At the r2SCAN+rVV10 level, SrSbO2Cl (space group Cmcm) shows a magnetic moment per atom of 0.0 Bohr magnetons per atom.
According to DFT (PBEsol), the hexagonal C40 titanium disilicide (0001) surface has a work function Φ of 3.9 eV. Measurements on TiSi2 (Fddd) find a work function of 4 eV (approximate mid-value of reported values).